Simulation summary

the Nb-Mo-W compound NbMo5W2 in P-4m2, tetragonal was studied in vdW-DF3-opt1 (remark: doubtful: it includes the strain energy of another functional's geometry), where its enthalpy of mixing ΔH_mix from the Pm-3n end members Nb3W and Mo3W equals -16.03 meV/atom.